Computed values

trimethyl(pyrrolidino)silane adsorbed on amorphous Al2O3 with 7.2 OH per nm², non-dissociative adsorption, θ = 0.90 nm⁻²
functional: r2SCAN+rVV10
remark: one small patch, and a learned potential made the glass; the surface is metastable, as it has a lower form; a bond of the surface opens
deformation energy of the surface: 1.10 eV
deformation energy of the adsorbate: 0.47 eV
interaction energy of the deformed adsorbate and surface: -2.76 eV
nonlocal dispersion term of the adsorption energy: -0.64 eV

SiMe3Cl adsorbed on α-cristobalite SiO2(101) with 4.9 F per nm², non-dissociative adsorption, θ = 0.61 nm⁻²
functional: r2SCAN+rVV10
deformation energy of the surface: 0.01 eV
deformation energy of the adsorbate: 0.01 eV
interaction energy of the deformed adsorbate and surface: -0.47 eV
nonlocal dispersion term of the adsorption energy: -0.26 eV

SiHCl3 adsorbed on bare Si(100), with buckled dimers (p(2×2)), coverage 0.85 per nm², intact
functional: r2SCAN+rVV10
remark: at best metastable, as a reacted form is lower in r2SCAN+rVV10
deformation energy of the surface: 0.01 eV
deformation energy of the adsorbate: 0.01 eV
interaction energy of the deformed adsorbate and surface: -0.44 eV
nonlocal dispersion term of the adsorption energy: -0.27 eV
zero-point energy change on adsorption: 0.01 eV
highest harmonic wavenumber of the adsorbate: 2311 cm-1

OH adsorbed on hydroxylated monoclinic HfO2(-111), with 2.3 terminal OH, 2.3 bridging OH and 2.3 H2O per nm², non-dissociative adsorption, θ = 0.76 nm⁻²
functional: r2SCAN+rVV10
deformation energy of the surface: 0.43 eV
deformation energy of the adsorbate: 0.00 eV
interaction energy of the deformed adsorbate and surface: -1.90 eV
nonlocal dispersion term of the adsorption energy: -0.13 eV
zero-point energy change on adsorption: 0.12 eV
highest harmonic wavenumber of the adsorbate: 3765 cm-1